First-principles data

| Crystal | Space group | Case | Theory | Remark | Substitution energy [eV] |
|---|---|---|---|---|---|
| CN | #58 | arsenic incorporated on the carbon sublattice (As_C), 1 in 16 | HSE | doubtful: it includes the strain energy of another functional's geometry | 7.64 |
| orthorhombic cadmium diphosphide | - | bromine incorporated on the phosphorus sublattice (Br_P) (site 2 of 2), 1 in 16 | LDA | doubtful: it includes the strain energy of another functional's geometry | 0.19 |